First-principles data

HSE06 run on zinc-blende BP (F-43m), phosphorus monovacancy finished: transition level above valence band (-1/-2) = 1.32 eV, transition level below conduction band (-1/-2) = 0.64 eV
r2SCAN with HSE06 band edges run on barium strontium fluoride BaSr3F8 (Pm-3m), substitutional vanadium impurity at the strontium site finished: transition level above valence band (0/-1) = 7.40 eV, transition level below conduction band (0/-1) = 1.22 eV
r2SCAN with HSE06 band edges run on beryllium telluride BeTe (F-43m), substitutional iodine impurity at the tellurium site (remark: further charges may be stable) finished: transition level above valence band (+1/-1) = 2.60 eV, transition level below conduction band (+1/-1) = 0.09 eV
r2SCAN with HSE06 band edges run on lead zirconium titanium oxide Pb2ZrTiO6 (R3m), substitutional nickel impurity at the titanium site (remark: this method failed its lab check on such levels) finished: transition level above valence band (+2/0) = 0.26 eV